Computed values

LaBeGe (lanthanum beryllium germanide) in P63/mmc, no. 194, (10-12) facet; DFT-r2SCAN; adsorption energy of whole CH4 in r2SCAN -0.19 eV
Mg3InN (magnesium indium nitride) in Pm-3m, no. 221; DFT-r2SCAN; shear modulus 51 GPa; Young's modulus 125 GPa
intermetallic HfZr2Pd2 in P4/nmm, no. 129; DFT-PBEsol; formation energy -0.56 eV/atom
intermetallic NaSc5Ir4Ag2 in I4/mmm, no. 139; DFT-r2SCAN; density 9.30 g/cm³; energy above competing phases 26 meV/atom; cohesive energy 5.42 eV/atom; states at Fermi level 0.29 per eV per atom
intermetallic CoPt3Cu2 in P4/mmm, no. 123; DFT-r2SCAN; formation energy -0.16 eV/atom
Ta8Nb8InSe6S (001) surface in P4mm, no. 99; RPBE (remark: on the In side of (001), next to Nb and Ta); energy of N2's fragments side by side in RPBE -2.22 eV
Ga4Ge3O12 in C2/m; DFT-HSE06; theoretical least direct gap 3.96 eV; theoretical band gap with spin-orbit coupling 3.96 eV; density 5.89 g/cm³; energy above competing phases 12 meV/atom
SrMgSiO4 in Pnma, (100) surface; DFT-r2SCAN; surface energy 1.38 J/m2
Ni2Ge in P21/m, (001) surface; DFT-r2SCAN; adsorption energy of whole H2O in r2SCAN -0.49 eV
YCuMg3S5 (yttrium copper magnesium sulfide) in Cmcm, no. 63; DFT-r2SCAN; bulk modulus 77 GPa
Sc4Zr2C5 (scandium zirconium carbide) in C2/m, no. 12; DFT-r2SCAN; formation energy -0.72 eV/atom
Y6Mg15Si8 (yttrium magnesium silicide) in Fm-3m, no. 225; a learned potential, on a structure that the potential relaxed and DFT didn't; volume by a learned potential, on a structure that it relaxed and DFT didn't 21.60 Å³ per atom; formation energy by a learned potential, on a structure that it relaxed and DFT didn't -0.272 eV per atom; energy above rivals by a learned potential, on a structure that it relaxed and DFT didn't 173 meV per atom